{"compound": "pyridine adsorbed on Ru(0001), with a quarter layer of O in hcp hollows (2×2)", "system": "adsorbed without dissociation, 0.99/nm²", "method": "vdW-DF2", "shortest bond from adsorbate N to surface Ru [angstrom]": 2.34}